Calculated properties

a shorted capacitor of wurtzite Al0.67Sc0.33N (0001) between Al(111) electrodes (8 cation planes thick, ordered alloy with zigzag chains of the rarer cation, fcc Al strained to fit the film, abrupt single-domain model, with 2/3 N added for each outermost cation at its top interface, polarized away from the top interface) was studied in r²SCAN+rVV10 (remark: not checked against measurements), where its mean out-of-plane polar cation-anion offset in the bulk equals 0.50 Å.